{"compound": "SiCl4 adsorbed on Ni/Si-terminated NiSi(111) precovered with 1.9 (Cp) per nm²", "system": "1.54 nm² cell", "method": "rev-vdW-DF2", "maximum Cl–Si bond distance in the adsorbate [angstrom]": 2.04}